First-principles data

- Rb2MnTiCl6 (rubidium manganese titanium chloride) (#51): r2SCAN+U+rVV10 formation energy -2.00 eV atom⁻¹
- HfZrBr4 (Pmn21), start: r²SCAN: G0W0@r2SCAN smallest direct quasiparticle gap from G0W0 on top of r2SCAN 1.19 eV, Eg,dir − Eg (G0W0 on r2SCAN) 0.00 eV
- CsKPdAs2 (Cmcm): DFT-HSE06 calculated E_gap 1.50 eV
- MnSO4 (Cmcm): r2SCAN+U, fully quasi-harmonic fully quasiharmonic direction-averaged coefficient of linear thermal expansion at 300 K (r²SCAN+U) 11.7 10⁻⁶/K